| crystal | system | functional | remark | segregation energy at the most favourable site relative to the corresponding bulk Al3Sc site, negative if bound [eV] |
|---|---|---|---|---|
| Cu_Al substitution at the Σ5 (210)[001] STGB in Cu3Au-type Al3Sc | solute coverage of 0.89 nm⁻² | DFT-PBEsol | not checked against measurements | -0.60 |